Calculated properties

Formula	Symmetry	Theory	E_form [eV atom⁻¹]
Pd3PtW2	Pmm2	HSE06 hybrid DFT	-0.19